First-principles data

We ran r2SCAN+D4 on the point defect Te_Hg^{0} (site 1 of 2) in Cd2Hg3S3Te3Zn [Cm, no. 8] (36 atoms per supercell) and found that its total spin moment per cell is 0.000 μB and its highest spin magnetic moment among all atomic sites is 0.000 μB. We ran r2SCAN+rVV10 on a 2D form of HfSe4Zr [C2/m, no. 12] (2-layer) and found that its calculated minimum direct band gap is 0.618 eV.